DFT (r2SCAN) gives Tl2PaTaO8 (Cmmm) a mean electron mass of 0.42 m_e.
r2SCAN+rVV10 predicts that KAgZrTe3 (P21/m) has a mean electron mass of 0.59 m_e.
DFT (r2SCAN) predicts that Rb2ZrSi2O7 (P21/m) has a mean electron mass of 1.40 m_e.
r2SCAN+rVV10 gives EuCaI4 (P2/m, monoclinic) a mean electron mass of 0.62 m_e.
r2SCAN+rVV10 gives C10H9AuBrNS (P-1, triclinic) a mean electron mass of 3.60 m_e.
r2SCAN+rVV10 gives Pb4BaCl10 (R-3m, rhombohedral) a mean electron mass of 0.88 m_e.
r2SCAN+rVV10 gives Bi2PdCs2 (Cmcm, orthorhombic) a mean electron mass of 0.28 m_e.
r2SCAN+rVV10 gives Tl3PaPo4 (Cmmm, orthorhombic) a mean electron mass of 7.90 m_e.
r2SCAN+rVV10 predicts that LaZnGeBr (R-3m) has a mean electron mass of 0.60 m_e.
DFT (r2SCAN) predicts that V2ZnMgBaO8 (Iba2, orthorhombic) has a mean electron mass of 3.20 m_e.
DFT (r2SCAN) predicts that AgLiF4 (C2/m, monoclinic) has a mean electron mass of 1.20 m_e.
DFT (r2SCAN) gives SrTaF6 (R-3m) a mean electron mass of 15.00 m_e.